Calculated properties

Sr4HfPbO8 in P2/m; LDA; calculated band gap 1.9 eV
In7PAs6 in R3m, at 8 GPa; r2SCAN (remark: without LO-TO splitting); highest zone-center phonon 357 cm-1
PtSi<sub>2</sub> in #225; vdW-DF-C09; density of states within about 0.2 eV of the Fermi level 0.308 states/eV per atom; mean Fermi velocity 6.783 10⁵ m/s
HfGaAl in #187; HSE06; calculated band gap 0.0 eV